Computed values

When a (110)-oriented surface of Fe4Pt [#87] (film thickness 13.8 Å) is calculated with HISS (remark: doubtful), the work function is 3.45 eV.

We ran rev-vdW-DF2 on a (010)-oriented surface of Ca2Pd2Ge [#15] (film thickness 11.2 Å) and found that its work function is 3.25 eV.

When Cl substituting for Se in a sheet of MoSSe (1 in 12) is calculated with r²SCAN+D3(BJ)-ATM (remark: doubtful), the work function is 4.17 eV.

When a (100)-oriented surface of ZrRuAl [#63] (film thickness 4.1 Å) is calculated with DFT-PBEsol, the work function is 4.47 eV.

When the (100) surface of Sc2Co2Zn [Immm] (7.9 Å film) is calculated with MGGAC, the work function is 3.99 eV.

When a (110)-oriented surface of Fe2CoNi4 [#139] (film thickness 8.7 Å) is calculated with BEEF-vdW, the work function is 4.80 eV.

When a (11-20)-oriented surface of scandium(II) oxide [#166] (film thickness 13.1 Å) is calculated with DFT-PBEsol, the work function is 2.72 eV.

When a (110)-oriented surface of Sc5Ag4Al [#123] (film thickness 7.2 Å) is calculated with DFT-PBEsol, the work function is 3.69 eV.